Computed values

According to ωB97M-V/SMD//B3LYP-D4 with no outer waters, [PtCl4]²⁻ in aqueous solution (sq. planar, 2S + 1 = 1) has a Pt-Cl bond order (Wiberg) of 0.45.